| formula | symmetry | case | method | result |
|---|---|---|---|---|
| Ba₃Ge₂Si₂Te | Cm | - | r2SCAN+rVV10 | D_calc 4.67 g/cm3; ΔE vs. competing phases 50 meV/atom; cohesive energy 4.26 eV per atom |
| TlAgI₂ | I4/mcm | - | DFT (r2SCAN) | D_calc 6.83 g/cm3; ΔE vs. competing phases 3 meV/atom; cohesive energy 2.40 eV per atom |
| PdO₂ (palladium dioxide) | Pbcn | - | DFT (r2SCAN) | magnetic moment 0.00 μ_B/atom |
| Nb2O5 | P41212 | (001) surface, on: cation | DFT (r2SCAN) | ΔE_ads(NH₃) at a metal/metalloid cation site -1.11 eV |
| Hf₄O₅ (321) surface | I4/m | - | DFT (r2SCAN) | γ_surf 0.54 J/m² |
| BaBON | R-3c | - | hybrid DFT (HSE06) | calculated energy band gap 4.05 eV |
| CsRbSn₂I₄Br₂ | Pmc2₁ | - | r2SCAN+rVV10 | magnetic moment 0.00 μ_B/atom |
| alpha-RhBi₂ | - | - | r2SCAN+rVV10 | incompressibility 98 GPa |